Simulation summary

Au2Mg2Cs2SeS3 [Cm] | HSE06 hybrid DFT (remark: doubtful: it includes the strain energy of another functional's geometry) | energy of mixing from CsMgAuS2 and CsMgAuSe2 in the Cmme structure: 1.256 meV/atom